Computed values

r2SCAN gives rock-salt lanthanum monotelluride a magnetization M of 0.0 μB per atom. r2SCAN predicts that GeNbTe6 [#12] has a magnetization M of 0.0 μB per atom. r2SCAN predicts that ordered BeGeAs0.5P1.5 [#5] has a magnetization M of 0.0 μB per atom. r2SCAN predicts that ordered Sr0.5Ca0.5Al2 [#216] has a magnetization M of 0.0 μB per atom. r2SCAN predicts that MgHgSn2P4 [I-4] has a magnetization M of 0.0 μB per atom.